First-principles data

| crystal | symmetry | case | method | remark | result |
|---|---|---|---|---|---|
| Al₂O₃/In₀.₅Ga₀.₅As(110) | - | As atom (bonded to 2 Ga at 2.42 to 2.54 Å, 1 Al at 2.51 Å and 1 In at 2.62 Å; 1.5 Å from the defect's centre; 0.7 Å into the In0.5Ga0.5As from the interface) at an As dangling bond (backed by two Ga and one In) with added F (charge -2; 0.7 Å into the amorphous Al2O3 from the interface) in a stack | PBEsol ΔSCF on HSE06 geometries | atoms' shifts narrowly missed their lab check; one small model of the interface; the alloy is an ordered stand-in; the passivant doesn't stay bonded at the defect; the defect has rebonded away from its first site | As 3d CLS vs. the mean BE in the defect-free In₀.₅Ga₀.₅As interior -0.52 eV; initial-state As 3d CLS vs. the mean line of the defect-free In₀.₅Ga₀.₅As interior -0.70 eV; As 3d final-state shift vs. the average peak position in the interior of the pristine In₀.₅Ga₀.₅As 0.18 eV |
| Al₂O₃/As-terminated GaAs(001) | - | As atom (bonded to 1 Al at 2.41 Å, 2 Ga at 2.51 to 2.52 Å and 1 As at 2.51 Å; 2.5 Å from the defect's centre; 1.1 Å into the GaAs from the interface) at an As dangling bond (backed by two Ga) (charge +1; 0.8 Å into the GaAs from the interface) in a stack | r2SCAN ΔSCF on HSE06 geometries | atoms' shifts narrowly missed their lab check; one small model of the interface | ΔEB(As 3d) relative to the same atom in the defect-free system 1.41 eV |
| wurtzite GaN | P63mc | As on N's site next to Zn on Ga's site, charge -1, atom: As with 3 Ga at 2.24 to 2.25 Å and 1 Zn at 2.26 Å, part of the defect | r2SCAN ΔSCF | such values missed their lab check | As 3d BE shift referenced to the arsenic-on-gallium defect with charge +2 -5.83 eV; As 3d BE shift due to initial-state effects, relative to the As-on-Ga defect at q = +2 -5.90 eV; final-state component of the As 3d CLS (vs. As_Ga with q = +2) 0.07 eV |
| cubic BAs | F-43m | As on B's site next to C on As's site, charge -1, atom: As with 1 C at 2.16 Å and 3 As at 2.45 to 2.47 Å, part of the defect | PBEsol ΔSCF on r2SCAN geometries | such values missed their lab check; one k-point can split like atoms by about 0.3 eV; less sure, as charge may have moved towards the hole | As 3d XPS chemical shift relative to the defect-free host -0.67 eV |
| zincblende AlAs | - | silicon–hydrogen complex (Si_Al–Hᵢ), charge 0, atom: As with 1 Si at 2.39 Å and 3 Al at 2.47 Å, 2.4 Å from the defect | PBEsol ΔSCF on r2SCAN geometries | such values missed their lab check; one k-point can split like atoms by about 0.3 eV | As 3d XPS chemical shift relative to the defect-free host 0.21 eV |